{"formula": "Y3Ir/Al2O3", "xc": "r2SCAN with HSE06 band edges", "remark": "a learned potential made the glass; doubtful", "Schottky barrier Φ_p [eV]": 4.95}